Calculated properties

compound  symmetry  case  method  remark  heat of formation [eV per atom]
Ta$_3$TiV$_6$W$_2$  R3m  -  r2SCAN+SOC  doubtful: it includes the strain energy of another functional's geometry  -0.11
CaRu$_2$S$_6$  P$\bar{3}$1m  -  SevenNet-0 (machine-learned potential)  -  -0.66
Mg$_6$S$_4$TeSe  P1  -  GGA-PBEsol  -  -1.26
Hf$_6$Zr$_2$C$_4$N  C2/m  -  GGA-PBEsol  -  -0.98
ordered Mg$_{0.375}$Zn$_{0.625}$O  Pm  -  r²SCAN  doubtful: it includes the strain energy of another functional's geometry  -2.13
K$_4$AuCuAs$_2$  C2/m  -  MACE-MPA-0 (machine-learned potential)  -  -0.44
CdBe2S3  Cc  -  PET-OMAD-S (machine-learned potential)  -  -0.91
VMn$_5$Ga$_4$  P4/mmm  -  DFT-LDA  doubtful: it includes the strain energy of another functional's geometry  -0.07
aluminum tantalate (AlTaO$_4$)  P2/c  -  SCAN  doubtful: it includes the strain energy of another functional's geometry  -3.25
AuAg$_4$Al  Cmmm  -  r²SCAN  -  -0.09
ZrTi$_2$Pt$_2$NiGe$_3$  Cm  -  r²SCAN  -  -0.92
Sr$_2$PdIn$_2$  C2/m  -  r²SCAN  -  -0.63
Be$_4$Sn$_4$P$_6$BiSb  P1  -  optB86b-vdW  doubtful: it includes the strain energy of another functional's geometry  -0.13
ordered BaSe$_{0.5}$Te$_{0.5}$  Pmmn  -  PET-OMAD-S (machine-learned potential)  -  -1.88
VRuGa  I4mm  -  PET-OMat-S (machine-learned potential)  -  -0.33
Hf$_3$GeCN  P$\bar{3}$m1  -  DFT-LDA  doubtful: it includes the strain energy of another functional's geometry  -1.29
LaN$_2$  C2/c  -  r²SCAN  -  -1.05
PtCoMn$_4$  P2$_1$/m  -  GGA-PBEsol  doubtful  -0.07
CdCuSi$_2$P$_4$  I$\bar{4}$  -  MS1  -  -0.12
Tl$_2$Se$_5$  C2/m  -  BEEF-vdW  doubtful: it includes the strain energy of another functional's geometry  -0.17
MoVTe4  Cm  sheet, 1 layer  vdW-DF2  doubtful: it includes the strain energy of another functional's geometry  0.09
Pd$_2$ZnIn$_2$  P4/mbm  -  PET-OMAD-S (machine-learned potential)  doubtful: it relaxed to a cell whose proportions differ from the given one's by over 8%  -0.42
In$_6$TeS$_3$Se$_2$  Cm  two-dimensional crystal, 1L nanosheet  rev-vdW-DF2  -  -0.44
Pd4Hg3  Immm  -  HSE  -  -0.35